First-principles data

Calculations on KAl3Ge (space group P4/nmm) with r2SCAN+rVV10 yield a magnetic moment of 0.0 μB/atom.
Calculations on barium thorate (space group Pnma) with r2SCAN+rVV10 yield a density of 7.66 g/cm3, a formation energy ΔE<sub>cp</sub> relative to the most competing phases of 16 meV atom⁻¹ and an E<sub>coh</sub> per atom of 7.10 eV per atom. Experiment gives BaThO3 (phase not stated) a density of 7.66 g/cm³.
Calculations on the (100) In<sub>2</sub>Tl<sub>2</sub>PtPd<sub>3</sub>Ba<sub>2</sub> surface (space group Pm) with RPBE yield an adsorption energy of intact CO<sub>2</sub> (RPBE) of -0.73 eV.
With r2SCAN+rVV10, we obtain for a neutral bismuth vacancy (V<sub>Bi</sub>) in sodium bismuth sulfide (space group P2/c) (Bi-rich limit) an E<sub>form</sub> of 3.5 eV.